silicon(IV) oxide (SiO2) (space group No. 152), α-quartz structure, uniaxial strain perpendicular to the (11-20) plane, in-plane lattice parameters fixed | r²SCAN (remark: not checked against measurements) | ideal strength in uniaxial strain (first peak of the true stress) 43.5 GPa | engineering tensile strain at the peak stress 30 % | ratio of the ideal strength to the longitudinal modulus 0.510
low-density non-crystalline InGaZnO4 (mass density 5.53 g/cm³), O atom (bonded to 1 In, 1 Ga and 2 Zn; to 1 In, 2 Ga and 2 Zn without the defect; 3.99 Å from the defect) at an O vacancy (charge +2; the missing O was bonded to 3 In; nearest metals In at 2.3 Å, In at 2.4 Å, In at 3.0 Å, Ga at 3.5 Å and In at 3.6 Å) | r²SCAN (remark: not checked against measurements; a learned potential made the glass; includes a lasting rearrangement of the glass; without the cell's charged background, about 0.2 eV higher per unit of positive charge; with the core hole its sign may differ) | initial-state O 1s binding-energy shift (relative to its element's mean in the defect-free film) 0.06 eV | initial-state O 1s binding-energy shift (relative to the same atom without the defect) -0.07 eV
MoO(acac) adsorbed on Mo(111), acac: acetylacetonate | r2SCAN+rVV10//rev-vdW-DF2 (remark: the same calculation in rev-vdW-DF2 missed its lab check) | formation energy (against Mo(s), CH4(g), H2O(g) and H2(g)) 1.24 eV
crystalline Ru (space group P63/mmc), etch reaction Ru(s) + CO(g) → Ru(CO)(g) | RPBE//r2SCAN+rVV10 (remark: only r2SCAN+rVV10 has a lab check's verdict) | overall reaction energy per atom removed 3.46 eV